Within DD-PBE0 on HSE06 geometries, the Be–C complex (BeAl–CN) in AlN (charge -1, spin 1/2, about C3v symmetry, nucleus: Al with 3 N at 1.89 to 1.93 Å and 1 C at 1.90 Å, 1.9 Å from the atom with the most spin, mean of 3 alike) is found to have a quadrupole coupling eQVzz/h of ²⁷Al of -8.88 MHz and a net spin on the atom (in its Voronoi cell) of 0.012 electrons.